Simulation summary

trigonal In₅GaP₆ (P3m1), (0001) plane strained biaxially by +1%
functional: GFN1-xTB (tight binding)
average volume per atom: 26.1 A^3/atom

tetragonal CrSn₃ (I4/mmm)
functional: PET-OMat-S (machine-learned potential)
lowest q = 0 optical phonon frequency ν_opt (minus sign if imaginary): 26.56 cm-1

monoclinic HfTi₃Se₈ (C2/m), (001) plane strained biaxially by -0.75%
functional: DFT-PBEsol
calculated band gap: 0.00 eV

trigonal Au₃Cu₂ (P-3m1)
functional: EAM (force field)
C11: 135.5 GPa
C12: 135.7 GPa
C13: 84.37 GPa
C33: 188.9 GPa
C44: 17.42 GPa

MgTaCu4 (F-43m), +1.5% biaxial strain in the (001) plane
functional: DFT-HSE06
calculated band gap: 0.00 eV

tetragonal La₅As₄Bi (I4/mmm), -3% strain applied along the [110] axis
functional: revTPSS
remark: doubtful
optical constant n at 193 nm: 1.371

tetragonal Ru₂PtAl₃ (P4/mmm)
functional: DFT-HSE06
calculated band gap: 0.00 eV

TcPt3O6 (Cmmm)
functional: DFT-PBEsol
bulk modulus B: 249 GPa

orthorhombic Ta₄ReWMnV (Pmm2)
functional: DFT-PBEsol
ΔHf: -0.19 eV per atom

TiPdGe (P-6m2)
functional: DFT-PBEsol
C33: 224.8 GPa
C44: 60.56 GPa
ν (Hill average): 0.324
vL (polycrystal): 5.492 km s⁻¹
polycrystalline transverse sound velocity: 2.802 km s⁻¹
Debye characteristic temperature from elastic data: 378.6 K

monoclinic Ba₂LaNbO₆ (C2/m)
functional: SevenNet-l3i5+D3(BJ) (machine-learned potential)
bulk modulus B: 123 GPa

Ti3Mo2Cu (P4/mmm)
functional: PET-OMat-S (machine-learned potential)
remark: without LO-TO splitting
highest-frequency Γ mode without LO–TO splitting: 282 cm-1

cubic SrSnS₃ (Pm-3m), at a pressure of 12 GPa
functional: DFT-PBEsol
bulk modulus B: 114 GPa

monoclinic Ti₂ReS₃Se₃ (Cm)
functional: rev-vdW-DF2
DOS within ~0.2 eV of EF: 0.298 states/eV per atom

orthorhombic CuScGaTe₄ (P222)
functional: DFT-HSE06
DOS within ~0.2 eV of EF: 0.475 states/eV per atom

WMg6 (Fm-3m)
functional: DFT-PBEsol
average volume per atom: 21.6 A^3/atom